First-principles data

formula & symmetry & case & functional & remark & electron effective mass m* [m0] \\
\hline
In1 N2 Sc1 & R$\bar{3}$m & - & PBE & - & 0.42 \\
CdAgPO4 & Cmcm & -1.5% biaxial strain in the (001) plane & PBEsol & - & 0.35 \\
příbramite (CuSbSe2) & Pnma & - & r2SCAN & doubtful & 0.28 \\
CHfSiO6 & P1 & +2% biaxial strain in the (100) plane & PBE & - & 1.97 \\
Ca1 O6 Sr1 Ti2 & I$\bar{4}$2m & under biaxial strain of -4.5% in the (001) plane, other dimensions fixed & PBE & doubtful & 0.91 \\
alpha-molybdenum ditelluride & - & under biaxial strain of +1.5% in the (0001) plane, other dimensions fixed & optB88-vdW & - & 0.81 \\
AgAu3O2 & R-3m & +0.75% biaxial strain in the (0001) plane & revPBE & - & 0.91 \\
Ge2 I3 Sb1 Se2 & Cmcm & - & rev-vdW-DF2 & - & 0.29 \\